Simulation summary

Q: What does rev-vdW-DF2 give for hexafluoroacetylacetone (enol) adsorbed on TiN(111), with a full layer of O in the places of the next N (coverage 1.08 × 10¹⁴ cm⁻², molecular state) (remark: an idealized termination; a bond of the surface opens)?
A: The min. d(O–Ti), adsorbate O to surface Ti is 1.90 angstrom.

Task: estimate the r²SCAN+rVV10 result for CF3COOH adsorbed on bare C54-TiSi2(001) (coverage 0.64 per nm², intact) (remark: the thin slab distorts; the surface is metastable, as it has a lower form).
Answer: min. d(O–Ti), adsorbate O to surface Ti 2.19 angstrom, min. d(C–Si), adsorbate C to surface Si 2.00 angstrom, min. d(O–Si), adsorbate O to surface Si 1.84 angstrom, largest adsorption-induced change in C-O bond length 0.210 angstrom, maximum change in C–C bond length upon adsorption -0.020 angstrom and largest adsorption-induced change in C-F bond length 0.014 angstrom

Task: estimate the r²SCAN+rVV10 result for OH adsorption on clean P4_2/mnm TiO2(110) (coverage 0.87 × 10¹⁴ cm⁻², molecular state) (remark: a self-trapped state could be lower; the gap nearly closes, so it's sensitive to the cell and method; a bond of the surface opens).
Answer: min. d(O–Ti), adsorbate O to surface Ti 1.78 angstrom and largest adsorption-induced change in O-H bond length -0.007 angstrom